Crystal	Case	Method	Remark	Ionization energy [eV]
WSSe	sheet, +1.6% biaxial strain in its plane	DFT (PBE)	doubtful	5.02
HfSnS2Se2	sheet, +1% uniaxial strain along a shortest lattice vector	DFT (r2SCAN)	doubtful	6.32
TiSnS4	sheet, on the lattice of ZrSnS4	DFT (PBE)	-	6.59
PtAsF	sheet, uniaxially strained in-plane by +3%, normal to a shortest lattice vector	DFT (r2SCAN)	doubtful	6.27
InGaSe2	sheet, uniaxially strained in-plane by -1.6%, normal to a shortest lattice vector	DFT (LDA)	doubtful	6.08
SnSb2Te4	sheet	HSE03	-	5.16
Sn2BiPCl2	sheet	PBEsol+D3(BJ)	doubtful	4.60
Bi2Sb2Te3Se3	sheet, +0.8% in-plane biaxial strain	r2SCAN+D3(BJ)	-	5.55